When a H interstitial defect paired with a Si-for-Hf substitution in m-HfO2 (charge 0, spin 1/2, about C1 symmetry, nucleus: H with 1 O at 1.00 Å, part of the defect, 1.9 Å from the atom with the most spin) is calculated with r2SCAN on HSE06 geometries (remark: this charge is never the stable one), the isotropic hyperfine constant a of the ¹H nucleus is 9.94 MHz, the ¹H dipolar hyperfine coupling T (A∥ = a_iso + 2T) is 38.4 MHz and the atomic spin population (Voronoi partitioning) is 0.229 electrons.
When a H interstitial defect paired with a H interstitial defect in sinoite (Si2N2O) (charge +1, spin 1/2, about C1 symmetry, nucleus: H with 1 N at 1.06 Å, part of the defect, 1.52 Å from the atom with the most spin) is calculated with PBEsol on HSE06 geometries (remark: this charge is never the stable one), the isotropic hyperfine constant a of the ¹H nucleus is -12.3 MHz, the ¹H dipolar hyperfine coupling T (A∥ = a_iso + 2T) is 26.0 MHz and the atomic spin population (Voronoi partitioning) is 0.060 electrons.
When a H interstitial defect paired with interstitial C in 4H-SiC (4H polytype, charge 0, spin 1/2, about Cs symmetry, nucleus: H with 1 C at 1.09 Å, part of the defect, 2.04 Å from the atom with the most spin) is calculated with PBEsol on HSE06 geometries, the isotropic hyperfine constant a of the ¹H nucleus is -5.54 MHz, the ¹H dipolar hyperfine coupling T (A∥ = a_iso + 2T) is 3.35 MHz and the atomic spin population (Voronoi partitioning) is 0.006 electrons.
We ran HSE06 hybrid DFT on a H interstitial defect paired with a Si-for-Al substitution in alpha-Al2O3 in R-3c (charge +1, spin 1/2, about C1 symmetry, nucleus: H with 2 Al at 1.91 to 1.96 Å and 6 O at 2.01 to 2.06 Å, part of the defect and with the most spin) (remark: this charge is never the stable one) and found that its isotropic hyperfine constant a of the ¹H nucleus is 1416 MHz, its ¹H dipolar hyperfine coupling T (A∥ = a_iso + 2T) is 8.21 MHz, its atomic spin population (Voronoi partitioning) is 0.661 electrons, its s-orbital spin population in the atom's PAW sphere is 0.368 electrons and its PAW-sphere p spin population of the atom is 0.001 electrons.
When interstitial H next to interstitial H in h-BN in P63/mmc (at the measured lattice, charge +1, spin 1/2, about Cs symmetry, nucleus: H with 1 B at 1.34 Å, part of the defect and with the most spin) is calculated with DD-PBE0 on HSE06 geometries (remark: this charge is never the stable one), the isotropic hyperfine constant a of the ¹H nucleus is 747 MHz, the ¹H dipolar hyperfine coupling T (A∥ = a_iso + 2T) is 11.7 MHz and the atomic spin population (Voronoi partitioning) is 0.346 electrons.
When a H interstitial defect paired with a H interstitial defect in baddeleyite (ZrO2) (charge +1, spin 1/2, about C1 symmetry, nucleus: H with 1 O at 0.98 Å and 1 Zr at 2.39 Å, part of the defect, 2.39 Å from the atom with the most spin) is calculated with r2SCAN on HSE06 geometries (remark: this charge is never the stable one), the isotropic hyperfine constant a of the ¹H nucleus is 6.70 MHz, the ¹H dipolar hyperfine coupling T (A∥ = a_iso + 2T) is 1.99 MHz and the atomic spin population (Voronoi partitioning) is 0.010 electrons.